As2InLiO7 [C2, no. 5] | DFT-r2SCAN | electron density of states mass: 0.38 m_e | effective density of conduction states at 300 K: 5.9e+18 per cm³ | distance to the next conduction band: 4.06 eV | hole mass: 4.2 m_e | hole density of states mass: 5.2 m_e | effective density of valence states at 300 K: 3e+20 per cm³
La2Si3Zn [P-6m2, no. 187] | DFT-r2SCAN | elastic constant (C11): 160 GPa | elastic constant (C12): 54.8 GPa | elastic constant (C13): 45.3 GPa | elastic constant (C33): 134 GPa | elastic constant (C44): 65.8 GPa
Ag2Au9Zn [P4/mmm, no. 123] | DFT-r2SCAN | states at Fermi level with spin-orbit coupling: 0.30 per eV per atom
TaRu [P4/mmm] | DFT-r2SCAN | shear modulus: 79.9 GPa | Young's modulus: 218 GPa | Poisson ratio: 0.37 | density: 14.9 g/cm³ | hydrostatic bulk modulus: 270 GPa | universal anisotropy index: 0.19 [experiment: Young's modulus = 250 GPa (L1_0), density = 14.83 g/cm³ (L1_0)]
As3IrLa8Te4 [R-3m, no. 166] | r2SCAN+rVV10 | formation energy: -1.74 eV per atom
Ba3YPd2O9 [P63/mmc] | DFT-r2SCAN | electrons per atom (filled shells, Ba 5p): 5.9 | band centre from the Fermi level (filled shells, Ba 5p): -11.00 eV | electrons per atom (filled shells, Y 4d): 1.4 | band centre from the Fermi level (filled shells, Y 4d): -2.70 eV | electrons per atom (filled shells, Pd 4d): 7.7 | band centre from the Fermi level (filled shells, Pd 4d): -4.07 eV
Ga2MgSr3 [P4/mmm, no. 123] | DFT-r2SCAN | width of hyperbolic range: 0.00 eV | mean interband ε2 from 800 to 2500 nm: 32
LiO5PuSr [C2/c, no. 15] | DFT-r2SCAN | mean electron effective mass: 5.40 electron masses
Ir3Nb2Ru3 [Pmmm, no. 47] | DFT-r2SCAN | formation energy: -0.46 eV per atom
AuLiO2 [I4122, no. 98] | DFT-r2SCAN | electron mass (in the ab plane): 1.7 m_e | electron mass (along c): 0.61 m_e
S5SnSr2 [P21212, no. 18] | DFT-r2SCAN | computed band gap: 1.65 eV [experiment: S5SnSr2 (monoclinic): band gap = 2.38 eV]
Cs3Mo4O16P3 [P1, no. 1] | r2SCAN+U shifted to the HSE06 gap | refractive index at 589 nm (at 47° from b): 1.60 | refractive index at 589 nm (at 30° from a): 1.69 | refractive index at 589 nm (at 44° from b): 1.74
Fe4TaTi [F-43m, no. 216] | DFT-r2SCAN | states at Fermi level with spin-orbit coupling: 0.69 per eV per atom | cohesive energy with spin-orbit coupling: 5.24 eV/atom
Ag3AmSe3 [R-3] | DFT-r2SCAN | computed band gap with spin-orbit coupling: 0.00 eV
Al2CV3 [P4132, no. 213] | DFT-r2SCAN | electrons per atom (filled shells, V 3d): 3.9 | band centre from the Fermi level (filled shells, V 3d): -2.14 eV | electrons per atom (filled shells, Al 3p): 2.5 | band centre from the Fermi level (filled shells, Al 3p): -3.68 eV | electrons per atom (filled shells, C 2p): 3.3 | band centre from the Fermi level (filled shells, C 2p): -4.11 eV
Cs3Sb2Sc [Ibam, no. 72] | r2SCAN+rVV10 | bulk over shear modulus: 2.20 | longitudinal sound speed: 2.35 km/s | transverse sound speed: 1.25 km/s | mean sound speed: 1.40 km/s | Debye temperature: 116 K | minimum lattice thermal conductivity: 0.21 W/(m K)